According to r2SCAN meta-GGA, KBa7Sr7Gd(O2)16 in P1 has a density of 5.09 g/cm³, an energy above competing phases of 45 meV/atom and a cohesive energy of 4.60 eV/atom.